Simulation summary

Within r²SCAN+D3(BJ), Bi₄Te₃S₃ in #31 is found to have a hole eff. mass (directional harmonic avg.) of 0.776 m0 and a Bi₂S₃–Bi₂Te₃ mixing energy (Pnma endmembers as reference) of 55.34 meV atom⁻¹.
V_Ge (q = 0) in La₂AuGe in #11 (32-atom host supercell) was studied in r2SCAN, where its average outward relaxation of the first-neighbor shell around the defect equals 0.029 Å and its maximum change in position of a host atom equals 0.133 Å.